{"formula": "elementary step TiCl* + H* ⟶ Ti* + HCl* on N/Ti-terminated TiN(100)", "xc": "rev-vdW-DF2", "remark": "the saddle is only one stage's, and another may be higher; freeing the products takes more than this barrier; DFT didn't follow the whole path; a reactant or product has no intact minimum", "Ti-Cl bond length in the transition state (breaking bond) [Å]": 2.31, "forming Cl-H bond distance at the TS [Å]": 1.83, "magnitude of the imaginary frequency at the transition state in the rigid-slab approximation [1/cm]": 503, "net adsorbate charge at the transition state from Bader analysis [e]": 0.17, "ΔZPE‡ (forward) [eV]": -0.12}
{"formula": "the reaction TiCpCl* → Ti(Cp)* + Cl* on Al-terminated Al3Ti(110)", "xc": "rev-vdW-DF2", "Ti-Cl bond length in the transition state (breaking bond) [Å]": 3.29, "magnitude of the imaginary frequency at the transition state in the rigid-slab approximation [1/cm]": 87, "net adsorbate charge at the transition state from Bader analysis [e]": -0.35, "ΔZPE‡ (forward) [eV]": -0.02}